Simulation summary

| crystal | system | method | remark | result |
|---|---|---|---|---|
| AlI3* dissociation to AlI2* and I* on the Al/Sc-terminated Al3Sc(111) surface at a preadsorbed N(CH3)2 coverage of 4.3 nm⁻² | in-plane cell area 1.16 nm² | optB88-vdW//rev-vdW-DF2 | the same calculation in rev-vdW-DF2 missed its lab check on clean surfaces' barriers; an adsorbed state may be short-lived; the layer rearranges into a higher form than its reference, and a lower one may exist | reaction barrier measured from the adsorbed reactant 0.68 eV |
| reaction HCOOH* → HCO* + OH* on Rh(211) precovered with 1.7 hfac per nm² | 1.78 nm² cell, hfac: hexafluoroacetylacetonate | optB88-vdW//rev-vdW-DF2 | the same calculation in rev-vdW-DF2 missed its lab check on clean surfaces' barriers; the layer has a lower arrangement that the search missed; the search may have missed a lower arrangement of the layer | reaction barrier measured from the adsorbed reactant 0.81 eV; Ea,rev (from separately adsorbed products) 1.26 eV |
| reaction HCOOH* → HCO* + OH* on Ir(211) precovered with 1.6 (MeCp) per nm² | in-plane cell area 1.82 nm² | r2SCAN+rVV10//rev-vdW-DF2 | the same calculation in rev-vdW-DF2 missed its lab check on clean surfaces' barriers | reaction barrier measured from the adsorbed reactant 0.42 eV; Ea,rev (from separately adsorbed products) 1.41 eV |
| AlH2Cl* dissociating to AlH2* + Cl* on Al/Cu-terminated η2-CuAl(001) (b < c < a) | - | optB88-vdW//rev-vdW-DF2 | the same calculation in rev-vdW-DF2 missed its lab check | reaction barrier measured from the adsorbed reactant 0.24 eV; transition-state energy referenced to the vapour-phase reactant -1.88 eV |
| reaction Ni(iPr-dad)2* → Ni(iPr-dad)* + iPr-dad* on Al/Ni-terminated NiAl(110) precovered with 1.8 CH3CH(CH2)CH3 per nm² | 1.64 nm² cell, iPr-dad: 1,4-diisopropyl-1,4-diazabutadiene | r2SCAN+rVV10//rev-vdW-DF2 | the same calculation in rev-vdW-DF2 missed its lab check on clean surfaces' barriers; DFT didn't follow the whole path | reaction barrier measured from the adsorbed reactant 0.64 eV |
| elementary step *SiI2 → *SiI + *I on tetragonal-phase MoSi2(110) with mixed Mo/Si termination | - | r2SCAN+rVV10//rev-vdW-DF2 | the same calculation in rev-vdW-DF2 missed its lab check; the saddle has no imaginary mode on a rigid slab | reaction barrier measured from the adsorbed reactant 0.00 eV; transition-state energy referenced to the vapour-phase reactant -3.48 eV |
| BH3* → BH2* + H* on Mo(321) precovered with 3.6 N(CH3)2/nm² | in-plane cell area 1.11 nm² | rev-vdW-DF2 | this method missed its lab check on clean surfaces' barriers | reaction barrier measured from the adsorbed reactant 0.01 eV; transition-state destabilization relative to the clean surface, both energies referenced to the gas (positive = less stable) 0.19 eV |
| reaction Al(MeCp)Cl* → Al(MeCp)* + Cl* on Al-terminated D023-ZrAl3(110) | - | optB88-vdW//rev-vdW-DF2 | the same calculation in rev-vdW-DF2 missed its lab check | reaction barrier measured from the adsorbed reactant 0.14 eV |